| Formula | Symmetry | Case | Theory | Intraband plasma energy ħω_p [eV] |
|---|---|---|---|---|
| Sc3Mg5Cu5Sn8 | R3m, no. 160 | - | r2SCAN, from the optical spectrum | 3.05 |
| B2 AuZn | Pm-3m | - | r2SCAN, from the optical spectrum | 9.66 |
| AgTe3 | Im-3m, no. 229 | - | r2SCAN, from the optical spectrum | 6.69 |
| Pt3Ga2Al3Si | P3m1, no. 156 | - | r2SCAN, from the optical spectrum | 6.68 |
| SrMgPt | Pnma | - | r2SCAN, from the optical spectrum | 3.79 |
| LiAuSn | F-43m | - | r2SCAN, from the optical spectrum | 7.23 |
| Mo2Si3 | I4/mmm, no. 139 | - | r2SCAN+rVV10, from the optical spectrum | 5.12 |
| Li2PtCd2 | R-3m, no. 166 | wavelength: 633, thickness: 10 | r2SCAN, from the optical spectrum | 6.64 |
| Cu3MgS8 | R-3, no. 148 | - | r2SCAN, from the optical spectrum | 3.23 |
| TiMoC2 | R-3m, no. 166 | - | r2SCAN, from the optical spectrum | 5.09 |
| Li2BC | P63/mmc, no. 194 | - | r2SCAN+rVV10, from the optical spectrum | 5.26 |
| Hf3CN2 | Immm, no. 71 | wavelength: 800, thickness: 10 | PBEsol, from the optical spectrum | 7.25 |
| beta-zirconium diantimonide | - | - | r2SCAN+rVV10, from the optical spectrum | 1.92 |
| BaPtSb | P-6m2, no. 187 | - | r2SCAN, from the optical spectrum | 4.28 |
| Na3Au | Cmme, no. 67 | wavelength: 633, thickness: 10 | PBEsol, from the optical spectrum | 5.49 |
| TlCu2S2 | I4/mmm, no. 139 | - | r2SCAN, from the optical spectrum | 2.97 |
| Na2Sr2Hg | I4/mmm, no. 139 | wavelength: 633, thickness: 10 | PBEsol, from the optical spectrum | 3.45 |
| ordered Rb0.5K0.5Au2 | Cmcm, no. 63 | - | r2SCAN+rVV10, from the optical spectrum | 4.53 |
| Sc2B | R-3m, no. 166 | - | r2SCAN, from the optical spectrum | 2.98 |
| CaZnAl | Imma | - | r2SCAN, from the optical spectrum | 5.27 |
| Zn2F5 | Cmmm, no. 65 | - | r2SCAN+rVV10, from the optical spectrum | 2.35 |
| NiHgIn4 | Cmmm | wavelength: 633, thickness: 10 | PBEsol, from the optical spectrum | 3.98 |
| Sn3Sb2Te3 | Pm-3m, no. 221 | - | r2SCAN, from the optical spectrum | 4.22 |
| Ca9P | P-3m1 | - | r2SCAN, from the optical spectrum | 1.34 |
| PtGaAl | F-43m, no. 216 | wavelength: 633, thickness: 10 | r2SCAN, from the optical spectrum | 8.34 |
| LiScAu2 | Fm-3m | - | r2SCAN, from the optical spectrum | 6.94 |
| Hf2B3Cl | P-3m1, no. 164 | - | r2SCAN+rVV10, from the optical spectrum | 3.51 |
| SrPdIn4 | Cmcm, no. 63 | - | r2SCAN, from the optical spectrum | 5.01 |
| Y3SnC | Pm-3m, no. 221 | - | r2SCAN, from the optical spectrum | 3.14 |
| MgAuGa | P-62m, no. 189 | wavelength: 633, thickness: 10 | PBEsol, from the optical spectrum | 5.82 |
| LuCd2 | P6/mmm | - | r2SCAN+rVV10, from the optical spectrum | 6.11 |
| MgCuGa | Pnma | - | r2SCAN+rVV10, from the optical spectrum | 5.85 |